crystal & space group & theory & atomic volume [Å3/atom] \\
\hline
CoGaGe2 & Cmcm & r²SCAN & 15 \\
ThNiAs2 & P4/nmm & r²SCAN & 20 \\
La2AuZnGe2 & Pmm2 & r²SCAN & 24 \\
Ca2LaAu3 & Cmmm & r²SCAN & 25 \\
Ta4GaSi & I422 & r²SCAN & 16 \\
Mg3Co2Ga7 & C2/c & revTPSS & 16 \\
Ta3VC4 & Pm-3m & r²SCAN & 11 \\
BaTe3 & P-421m & r2SCAN+rVV10 & 35 \\